Crystal, Symmetry, Case, Theory, Remark, Result
AlAs, "F-43m, #216", "In substituting for Al at the (110) antiphase boundary, with an in-plane translation away from the ideal structure, q = 0", r2SCAN meta-GGA, not checked against measurements; the reference site may not be converged, segregation energy at the site closest to the fault plane (negative = bound) -0.287 eV
β-Si3N4(0001) surface terminated with 6.0 OH nm⁻² and 6.0 NH nm⁻², -, "tricarbonyl(trimethylenemethane)ruthenium adsorbed on a full inhibitor layer of bis(dimethylamino)dimethylsilane (bound by SiMe2(NMe2)2 + H* → SiC4H12N* + C2H7N; 2.0 per nm²), less one molecule per cell,, surface cell area 1.50 nm²", transition-state theory on rev-vdW-DF2//r2SCAN+rVV10, not checked against measurements; the slab has a lower form; with estimated vibrations, Arrhenius activation energy of molecular desorption at 250 °C 0.53 eV; log10 of the rate coefficient for molecular desorption in s⁻¹ at 150 °C 11.2; log10 of the rate coefficient for molecular desorption in s⁻¹ at 250 °C 12.4